DFT results

Q: What does r2SCAN give for In₃AgCa₆ in P2₁/m?
A: The average QTAIM charge of Ca is 1.25 e, the average QTAIM charge of Ag is -2.07 e and the average QTAIM charge of In is -1.82 e.

Q: What does HSE06 give for KCeN₄H₈ in C2/c?
A: The calculated E_g^dir is 2.70 eV.